r²SCAN+U predicts that ZnMnTeO6 (#102) has a bulk elastic modulus of 201 GPa.

r²SCAN+rVV10 gives Y5AlTe4 (#87) a bulk elastic modulus of 62 GPa.

r²SCAN+rVV10 predicts that Ba2GaPbN (#11) has a bulk elastic modulus of 40 GPa.

r²SCAN gives Pr2MgGe3 (#62) a bulk elastic modulus of 67 GPa.

r²SCAN+rVV10 predicts that Li2Sn2S3 (#12) has a bulk elastic modulus of 32 GPa.

r²SCAN predicts that La5Si3O13 (#176) has a bulk elastic modulus of 126 GPa.

r²SCAN gives MnFeCo2 (#123) a bulk elastic modulus of 205 GPa.

r²SCAN+rVV10 gives In2BiP (#122) a bulk elastic modulus of 51 GPa.

r²SCAN predicts that Nb2CS MAX phase (#194) has a bulk elastic modulus of 196 GPa.

r²SCAN predicts that LaIr2As2 (#129) has a bulk elastic modulus of 164 GPa.

r²SCAN gives Y3ScS6 (#146) a bulk elastic modulus of 78 GPa.

r²SCAN gives Zr6ZnTe2 (#189) a bulk elastic modulus of 115 GPa.

r²SCAN+rVV10 predicts that BiScTe3 (#160) has a bulk elastic modulus of 31 GPa.

r²SCAN predicts that Ba2LaCu3O7 (#47) has a bulk elastic modulus of 124 GPa.

r²SCAN predicts that MnPd19 (#123) has a bulk elastic modulus of 180 GPa.

r²SCAN+rVV10 gives brownmillerite Ca2Al2O5 a bulk elastic modulus of 159 GPa.